Computed values

Q: What does r2SCAN+D3(BJ) give for Sb(Sn) (site 1 of 4) in trigonal SnSi2 (space group P3m1, trigonal) (on 1 of 12 sublattice sites)?
A: The D(E) averaged from about 0.4 eV below to about 0.4 eV above EF is 0.181 states/eV per atom.

Task: estimate the PET-OMAD-S (machine-learned potential) result for a neutral Cu vacancy in CuAl3 (space group P4/mmm) (32-atom cell, Cu-rich).
Answer: defect formation energy 0.70 eV

Task: estimate the SCAN result for V(Al) (q = 0) (5-fold site) in tetragonal Al4Ba (space group I4/mmm, tetragonal) (biaxially strained by +1.5% in the (001) plane, cell of 25 atoms).
Answer: D(E) averaged from about 0.4 eV below to about 0.4 eV above EF 0.316 states/eV per atom

Q: What does GGA-PBE give for V(O) (q = 0) (site 1 of 2) in rhombohedral Al3GaO6 (space group R3, rhombohedral) (relative to the pure elements, supercell of 40 atoms)?
A: The defect formation energy is 6.42 eV.

Task: estimate the GGA-PBEsol result for P(Se) in a sheet of Ge2S3Se (on 1 of 6 sublattice sites) (remark: doubtful).
Answer: ΔE_sub 1.41 eV

Q: What does GGA-PBEsol give for the wurtzite CdS(11-20) surface (space group P6_3mc, hexagonal) (8.3 Å thick film)?
A: The γ_surf is 0.39 J m⁻².

Q: What does HSE06@PBE give for the (010) surface of Ge2N2O (space group Cmc21) (8.7 Å film)?
A: The conduction band minimum below the vacuum level is 4.49 eV.

Task: estimate the GLLB-SC result for tetragonal SnSi2Ge3 (space group I-4m2, tetragonal) (remark: doubtful).
Answer: me* 0.22 m_0

Task: estimate the GGA-PBE result for V(Cu) (q = 0) in hexagonal CuAl (space group P-6m2, hexagonal) (36 atoms/cell) (remark: doubtful).
Answer: D(E) averaged from about 0.4 eV below to about 0.4 eV above EF 0.232 states/eV per atom

Q: What does GGA-PBEsol give for V(Br) (q = 0) in a sheet of CdBr2 (36 atoms/cell) (remark: doubtful: a missing or small moment may come from starting with too little spin, or none)?
A: The cell spin magnetic moment is 0.000 μ_B and the largest local spin magnetic moment μ_spin is 0.000 μ_B.

Task: estimate the GGA-PBEsol result for the monoclinic Ti3Zr2HfN6(100) surface (space group C2/m, monoclinic) (14.0 Å thick film).
Answer: ⟨dNN⟩ 2.096 Å, slab thickness between the outermost nuclei 12.38 Å and minimum distance between any two atoms 1.989 Å

Q: What does GGA-PBEsol give for Mg(Ga) in monoclinic Al3GaP3As (space group Cm, monoclinic) (-1% biaxial strain in the (001) plane (indexed on the ordered cell), 1 in 4)?
A: The calculated widest DOS gap near the Fermi level EF is 1.205 eV and the calculated energy gap between occupied and unoccupied states is 0.000 eV.

Q: What does r2SCAN+D3(BJ) give for a two-dimensional (2D) nanosheet of monoclinic Bi3SbSe3Te3 (space group Cm, monoclinic) (thickness of 2 layers)?
A: The ⟨dNN⟩ is 2.909 Å, the separation of the outermost nuclei along the surface normal is 17.48 Å and the mean spacing of neighbouring layers is 10.13 Å.

Task: estimate the GGA-PBEsol result for Ru substituting for Ti in TiNbO4 (space group Pmma) (1 in 4).
Answer: D(E) averaged from about 0.4 eV below to about 0.4 eV above EF 0.252 states/eV per atom

Q: What does GGA-PBEsol give for a neutral vanadium self-interstitial in α-VSr2O4 (space group I4/mmm, tetragonal) (relative to the pure elements, supercell of 35 atoms)?
A: The defect formation energy is 4.52 eV.

Q: What does GGA-PBE give for the (0001) surface of Ni2O3 (space group R-3c) (8.8 Å film)?
A: The magnetization M is 0.40 μB/atom.